Sr₂YNi₂GaO₇ (Ima2, orthorhombic)
functional: r²SCAN+U
n(Ga 4p) per atom summed over filled states: 0.8
band center ε_4p − E_VBM of occupied Ga states: -4.53 eV
n(O 2p) per atom summed over filled states: 5.2
band center ε_2p − E_VBM of occupied O states: -3.10 eV